Simulation summary

| formula | symmetry | case | theory | remark | result |
|---|---|---|---|---|---|
| monoclinic Al₇BN₈ | Cm | Ni interstitial, ordered alloy | DD-RSH-CAM | a lower state may be missing; this method missed its lab check | most positive stable charge 2 e |
| subsurface interstitial C under the Ru(10-11) surface | - | 1.5 C atoms/nm², most stable site up to 2.15 Å deep | rev-vdW-DF2 | this method missed its lab check on pure metals | C incorporation energy referenced to gaseous CH₄ minus 2 H₂ (negative means exothermic) 2.13 eV; E_rel with respect to C_ads 1.65 eV |
| pristine copper (111) substrate | - | surface Cu atom (bonded to 9 Cu, and to O of the adsorbate; 0.2 Å above the adsorbate-free surface's top heavy atom; one of 2 alike) beside intact adsorbed Hf(OtBu)4, adsorbed at an areal density of 0.67/nm² | RPBE ΔSCF on r²SCAN+rVV10 geometries | its lab check passed, but had no case like this | Cu 2p3/2 binding energy (referenced to the Fermi level, calibrated to one measured line) 932.39 eV; Cu 2p3/2 BE shift from the substrate signal -0.42 eV |
| amorphous In-Ga-O with In:Ga = 3:1 | - | O atom (bonded to 1 In and 3 Ga; 3.38 Å from the defect) at an O vacancy (charge 0; the missing O was bonded to 3 In and 1 Ga; nearest metals In at 1.8 Å, In at 2.0 Å, Ga at 2.1 Å, In at 2.7 Å and Ga at 3.7 Å) | LAK on r²SCAN geometries | such values missed their lab check; a learned potential made the glass; it may ionize in a larger cell | C_Q (e²qQ/h) of ¹⁷O 2.87 MHz |
| amorphous indium gallium zinc oxide with an atomic ratio of In:Ga:Zn = 1:1:4 | - | O atom (bonded to 1 In and 3 Zn; 3.94 Å from the defect) at an O vacancy with one H 2.1 Å away (charge -1; as H on metal; the missing O was bonded to 1 Ga and 2 Zn; the metals nearest to the vacant site are Ga at 1.5 Å, Zn at 1.6 Å, Zn at 1.9 Å, Ga at 3.3 Å and Zn at 3.4 Å) | HSE06 on r²SCAN geometries | such values missed their lab check; a learned potential made the glass; it may ionize in a larger cell; metals trap two of the electrons, and in HSE06 such forms are almost never as stable as charge +1; the sign means little, as η is near 1 | C_Q (e²qQ/h) of ¹⁷O -2.48 MHz |
| θ-Al2O3 | C2/m | Ni migration by the interstitial mechanism, path: the lowest for long-range travel along one line, charge +2 | r2SCAN | a rival form or path lies close; not checked against measurements | pressure derivative of the migration barrier, dE_m/dP 1.0 Å^3 |
| α-quartz SiO2(10-10) with 7.6 vicinal silanols per nm² | - | etch step (*O)SiF3 + H2O(g) → *OH + SiF3(OH)(g) (H2O breaking the last Si-O back bond; once the site has reacted with 2 HF), 1.31 nm² cell | r²SCAN+rVV10 | - | pre-reaction highest occupied energy level of the slab with respect to vacuum -8.33 eV; E_LUMO − E_vac of the slab before reaction -2.16 eV; μ⊥(TS) − μ⊥(initial surface) per cell, positive toward the vacuum -0.38 e Å |
| (001)-oriented polar orthorhombic Hf₀.₅Zr₀.₅O₂ (space group Pca2_1) between short-circuited (110)-oriented vanadium electrodes | - | 8 cation planes thick, ordered alloy, bcc V strained to fit the film, abrupt single-domain model, polarization counted from cubic fluorite, polarized from bottom to top, with one O moved from the film's outermost layer into the electrode at the top interface, one per 79 Å², neutral cell, planes counted from the interface that the polarization points away from | r²SCAN+rVV10 | not checked against measurements | g(EF) for cation layer 1 0.15 per eV per cation; g(EF) for cation layer 2 0.011 per eV per cation; g(EF) for cation layer 3 0.00090 per eV per cation; g(EF) for cation layer 4 0.00015 per eV per cation; g(EF) for cation layer 5 0.00047 per eV per cation; g(EF) for cation layer 6 0.0050 per eV per cation |
| layered hexagonal (held flat) AlN with P on 2.08% of the anion sites | - | stress-free, Al48PN47 cell | r2SCAN | not checked against measurements | unit-cell parameter a 3.307 angstrom; c lattice parameter 4.184 angstrom |
| monoclinic HfO2 | P21/c | Ti on Hf's site next to Zr on Hf's site, charge -2, spin 1, about C1 symmetry | r²SCAN on HSE06 geometries | - | total spin population on the Hf atoms 0.16 electrons; total spin population on the O atoms 0.29 electrons; total spin population on the Ti atoms 1.51 electrons; total spin population on the Zr atoms 0.03 electrons |
| o-phase Hf₀.₅Zr₀.₅O₂ MIM stack (TiN(111) electrodes, O excess of 5.6 atoms nm⁻²) | - | O atom (bonded to 3 Ti at 1.99 to 2.36 Å and 1 Hf at 2.10 Å; 2.2 Å from the defect's centre; 1.2 Å outside the electrode's outer plane that the polarization points towards) at interstitial F (2.4 Å into the orthorhombic Hf0.5Zr0.5O2 from the electrode's outer plane that the polarization points towards) in a stack | LAK ΔSCF on r²SCAN geometries | atoms' shifts narrowly missed their lab check; one small model of the interface; the oxide has a head-to-head domain wall | O 1s binding energy shift with respect to the same atom without the defect -0.75 eV |
| InP | F-43m | Ni on In's site at the In core of the Lomer edge dislocation, Burgers vector 1/2⟨110⟩, line along ⟨110⟩, glide plane (001), core structure: 5/7 ring, one defect per 16.7 Å of line | r2SCAN | the crystal between the cell's cores is strongly sheared | nearest-neighbour distance of Ni in the bulk, charge state -1 2.32 angstrom; Löwdin charge of Ni in the bulk, charge state -1 0.86 e; Hirshfeld μ(Ni), bulk site, charge state -1 1.29 Bohr magnetons |
| the reaction Mo((CH3)3CN)2Cl2* → Mo((CH3)3CN)2Cl* + Cl* on Mo(110) precovered with 5.7 CH3 per nm² | - | 1.75 nm² cell | harmonic transition-state theory on optB88-vdW//rev-vdW-DF2 | the same calculation in rev-vdW-DF2 missed its lab check on clean surfaces' barriers; a ligand has nearly left the adsorbed molecule; the saddle has no imaginary mode on a rigid slab; may be too fast, as any rise to the separated fragments isn't counted | log10(kf/s⁻¹) at 200 °C 10.0; log10(kf/s⁻¹) at 300 °C 10.4; log10(kf/s⁻¹) at 400 °C 10.6 |
| (2×1)-reconstructed Si(100) surface with each dimer atom capped by a single H | - | etch step (*Si)2(*SiH)SiF + HF(g) + H2O(g) → (*Si)(*SiH)SiF2 + *SiH + H2O(g) (HF breaking the Si-Si back bond, with H2O as the proton's relay; doped with P; P in place of a subsurface Si, two bonds from the site), 1.18 nm² supercell | r²SCAN+rVV10 | a state is metallic, and so sensitive to the k-mesh | zero-point contribution to the activation barrier measured from the adsorbed reactant -0.15 eV; zero-point energy difference, transition state minus isolated reactants 0.02 eV; ZPE contribution to E_coads of both molecules before reaction 0.17 eV |
| reaction Al(CH3)3* → Al(CH3)2* + CH3* on Al-terminated RuAl(100) precovered with 1.9 chd per nm² | - | 1.61 nm² cell, chd: 1,3-cyclohexadiene | r²SCAN+rVV10//rev-vdW-DF2 | the same calculation in rev-vdW-DF2 missed its lab check on clean surfaces' barriers; the clean surface's cell may differ in width | TS energy shift, covered minus clean surface, gas-referenced -0.16 eV |
| amorphous In-Ga-Zn oxide (In:Ga:Zn = 2:1:1) | - | O atom (of a hydroxyl; neighbours Ga at 1.91 Å (which has 4 O), Zn at 2.00 Å (4 O), In at 2.47 Å (7 O); H at 0.981 Å; 0.98 Å from the defect) at interstitial H (charge -1; as a hydroxyl; nearest metals Ga at 2.2 Å, Zn at 2.3 Å, In at 2.4 Å, In at 3.0 Å and In at 3.0 Å) | HSE06 on r²SCAN geometries | such values missed their lab check; a learned potential made the glass; it may ionize in a larger cell; metals trap two of the electrons, and in HSE06 such forms are almost never as stable as charge +1 | C_Q (e²qQ/h) of ¹⁷O -5.41 MHz; quadrupolar asymmetry 0.32 |